We ran DFT (r2SCAN) on a Clᵢ center in Y₂HfN₃ [#71] (remark: with one N atom pushed out of its site) and found that its ΔV_rel(Cl_i) is 23.4 Å^3.

When LiBeN(100) surface [#14] (against: water) is calculated with r2SCAN+rVV10, the E_vac − E_VBM (semilocal DFT) is 3.60 eV and the E_vac − E_CBM (semilocal DFT) is 0.41 eV.

We ran r2SCAN+rVV10 on a neutral Se vacancy in Rb2Pb2Se3 [C2/c] and found that its change in total cell magnetization due to one vacancy is 0.00 μB.

We ran DFT (r2SCAN) on MgPtO3 [R3c] and found that its computed bandgap energy is 1.61 eV.

When Li₂BaBi₂ [#139] is calculated with HSEsol, the formation energy per atom is -0.81 eV atom⁻¹.

We ran r2SCAN+U on Gd₂Mo₃O₁₂(010) surface [#15] (on: anion) and found that its H adsorption energy at an anion site is -0.37 eV.

When L21 Ni₂ZrGa(110) surface is calculated with the study of adsorption in HSE06 (starting from r2SCAN's structures), the energy of oxygen adsorption with the Heyd–Scuseria–Ernzerhof (HSE06) functional is -2.02 eV, the energy of nitrogen adsorption with the Heyd–Scuseria–Ernzerhof (HSE06) functional is -1.92 eV and the difference in adsorption energies (N minus O) at the HSE06 level is 0.102 eV.

We ran r2SCAN+rVV10 on TlBiSe₂ [#166] and found that its net spin moment is 0.00 μB per atom.

When AgHg₂F₃ [#12] is calculated with r2SCAN+D4, the formation energy per atom is -1.26 eV atom⁻¹.

We ran a hydrogen-like model (on r2SCAN's band mass) on As on Ge's site in In2GeSe [I-42d] (remark: a hydrogen-like estimate) and found that its HSE06 energy separation between the deepest defect level and the nearest band edge is 0.00 eV and its arsenic donor binding energy below the conduction band edge with the HSE06 hybrid functional is 0.00 eV.

When a Coᵢ center in wurtzite InAs [#186] is calculated with the study of a defect (r2SCAN+rVV10, against HSE06's band edges), the ΔHf of the defect at EF = E_VBM + Eg/2 in its most favorable growth limit is 1.58 eV and the energy to form the interstitial from its elemental reservoir at a mid-gap Fermi level is 1.58 eV.

We ran DFT (r2SCAN) on Mg₃Au₂Ga₃(100) surface [#63] (slab: large) and found that its r2SCAN-calculated chlorine adsorption energy ΔE_Cl is -2.19 eV, its ΔE_ads(OH) at the r²SCAN level is -1.84 eV and its ΔE(Cl*) − ΔE(OH*) computed with r2SCAN is -0.349 eV.